DFT results

HSE06 predicts that Nb on Hf's site next to Sn on Hf's site in monoclinic HfO2 (P21/c) has an E$_b$ for Fermi level at the host's own trapped hole's level (positive if bound) of 0.05 eV, an E$_b$ for E$_F$ at midgap (positive if bound) of 0.11 eV, an E$_b$ for E$_F$ at the CBM (positive if bound) of -0.27 eV and an E$_b$ for neutral defects (positive if bound) of 0.08 eV.